Q: What does DFT-r2SCAN give for LaGd$_2$Mg$_3$Ir$_3$ [No. 38]?
A: The density of states at the Fermi level with spin-orbit coupling is 0.49 per eV per atom.